Calculated properties

| Crystal | Space group | System | Theory | Result |
|---|---|---|---|---|
| trigonal Y2TeS2 | P-3m1 | carriers: holes | a thermal average over PBEsol's bands (fitted to HSE06's, with spin-orbit coupling) | conductivity effective mass of holes from the HSE06 band structure 0.557 m₀ |
| NaGaO2 | Pna21 | - | DFT (r2SCAN) | net magnetic moment μ 0.0 μB per atom |
| triclinic yttrium tungstate | P-1 | - | r2SCAN0 | theoretical band gap 6.9 eV |
| ScIrS3 | Pnma | - | DFT (r2SCAN) | bulk modulus 113 GPa |